Computed values

Compound  System  Method  Remark  Result
CH3CHO adsorbed on Si-terminated CoSi2(111)  -  optB88-vdW//rev-vdW-DF2  the same calculation in rev-vdW-DF2 missed its lab check on binding energies  harmonic Gibbs free energy of adsorption at 10 Pa and 200 °C 0.31 eV; harmonic Gibbs free energy of adsorption at 10 Pa and 300 °C 0.59 eV; harmonic Gibbs free energy of adsorption at 10 Pa and 400 °C 0.87 eV
CF adsorbed on amorphous SiO2 with 4.1 OH per nm²  coverage 0.69 per nm², intact  r2SCAN+rVV10  this method missed its lab check; one small patch, and a learned potential made the glass; the surface is metastable, as it has a lower form; at best metastable, as a reacted form is lower in r2SCAN+rVV10  binding energy to the surface (negative if bound) -0.50 eV
F in place of one Si atom 3.1 Å below the Si-terminated C54-TiSi2(111) surface  axes a < b < c  rev-vdW-DF2  the clean surface is partly reconstructed  z(F) − z(top atoms of clean surface) -3.82 Å; off-center displacement of F 0.72 Å; shortest F–Ti distance 2.06 Å; Bader charge on F -0.80 e; maximum host-atom displacement 0.52 Å
polar Pca2₁ ZrO$_{2}$ with cation-site fractions of 6.25% Ba and 6.25% W  cell and ions relaxed to zero stress, single Zr$_{28}$Ba$_{2}$W$_{2}$O$_{64}$ SQS cell, single-domain state, 1 along the long axis, 3 along P measured from the fluorite phase  r2SCAN+rVV10  -  clamped-ion elastic modulus C33 416 GPa